Calculated properties

crystal; symmetry; system; theory; remark; result
titanium orthosilicate; Pmc2_1; -; SCAN; -; electron effective mass 1.84 electron masses
TiNb2Al2; P4/mbm; -; hybrid DFT (HSE06); -; formation energy -0.36 eV per atom
SnGe4C; I-4m2; at 1 GPa; WC; -; volume 20.3 Å³ per atom
RbZnBi; P-6m2; -; DFT (LDA); -; density of states within about 0.2 eV of the Fermi level 0.052 states/eV per atom
BAl6P6As; R3m; -; DFT (PBEsol); -; calculated smallest direct gap 0.616 eV
AgCuAl2; I4/mmm; cell parameters taken from AgCuZn2; HISS; -; "density of states within about 0.2 eV of the Fermi level 0.289 states/eV per atom; mean Fermi velocity 9.570 10⁵ m/s"
Ga2AlP2As; P-3m1; at p = 1.5 GPa; DFT (PBEsol); -; lowest optical phonon at the zone centre (negative if imaginary) 75.16 cm⁻¹
Zn2SnTe2Se2; P2; at p = 6 GPa; DFT (PBEsol); without LO-TO splitting; highest zone-center phonon 238 cm⁻¹